Calculated properties

When an In atom (neighbours O at 2.06, 2.09, 2.16, 2.16 and 2.19 Å; nearest metal Zn at 2.99 Å; 4.42 Å from the defect) at an O vacancy with one H 3.0 Å away (charge 0; as H on metal; the missing O was bonded to 2 In and 2 Zn; the metals nearest to the vacant site are In at 1.8 Å, Zn at 2.1 Å, Zn at 2.1 Å, Zn at 2.5 Å and Zn at 3.4 Å) in a-InGaZnO (In:Ga:Zn = 2:1:3) is calculated with HSE06 on r²SCAN geometries (remark: not checked against measurements; a learned potential made the glass; the structure isn't a minimum in HSE06; this method's Ga and In couplings were 30 to 70% too small in two measured radicals; the isotropic part lacks core polarization; this form is never the stable one in HSE06), the a_iso(¹¹⁵In) is 80.3 MHz, the principal value of A(¹¹⁵In) with the smallest magnitude is 77.4 MHz, the A_mid(¹¹⁵In) (hyperfine principal value of intermediate magnitude) is 77.9 MHz and the A_max(¹¹⁵In) (hyperfine principal value of largest magnitude) is 85.5 MHz.

When an In atom (neighbours O at 2.03, 2.06, 2.07 and 2.08 Å; nearest metal In at 3.36 Å; 5.95 Å from the defect) at an O vacancy holding one H (charge 0; as H on metal; the missing O was bonded to 2 Ga and 1 Zn; nearest metals Ga at 1.8 Å, Ga at 1.8 Å, In at 3.0 Å, Zn at 3.1 Å and Zn at 4.0 Å) in low-density amorphous structure of InGaZnO4 at 5.24 grams per cubic centimetre is calculated with HSE06 on r²SCAN geometries (remark: not checked against measurements; a learned potential made the glass; this method's Ga and In couplings were 30 to 70% too small in two measured radicals; the isotropic part lacks core polarization; this form is never the stable one in HSE06), the a_iso(¹¹⁵In) is 40.7 MHz, the principal value of A(¹¹⁵In) with the smallest magnitude is 39.9 MHz, the A_mid(¹¹⁵In) (hyperfine principal value of intermediate magnitude) is 40.0 MHz and the A_max(¹¹⁵In) (hyperfine principal value of largest magnitude) is 42.1 MHz.